We ran HSE06 at r2SCAN's lattice on a complex of a N vacancy defect and a H interstitial defect in 2H-AlN (charge -1, C1 but nearly Cs symmetry) and found that its mean distance from H to 2 Al neighbours (for the defect's H) is 1.638 Å.